DFT results

We ran SevenNet-l3i5+D3(BJ) (machine-learned potential) on Na2H4InO4F in P4/nmm, tetragonal and found that its Hill shear modulus is 11.95 GPa, its VRH Young's modulus is 31.77 GPa, its C11 is 50.89 GPa, its C12 is 31.94 GPa, its C13 is 25.54 GPa and its C33 is 30.01 GPa.
We ran r2SCAN on Rh2BaS6 in P-31m, trigonal and found that its N(E) within ~0.2 eV of EF is 0.467 states/eV per atom.
We ran MACE-MPA-0 (machine-learned potential) on CdPrTlSe3 in Cmcm, orthorhombic and found that its bulk modulus is 21 GPa.
When PbZnCdO4 in P2/m, monoclinic is calculated with PBEsol, the mean atomic volume is 12.8 Å³ per atom.